Simulation summary

Hf migration along the Σ5 (310)[001] symmetric tilt grain boundary in fcc Cu
functional: r²SCAN
remark: this method missed its lab check; may depend on the cell's width
activation energy including any defect formation (along [001]): 2.02 eV
activation energy including any defect formation (along [1-30]): 2.21 eV
activation energy in the easiest direction minus the bulk's: 0.37 eV
activation energy in the easiest direction minus the bulk's, plus the segregation energy: -1.14 eV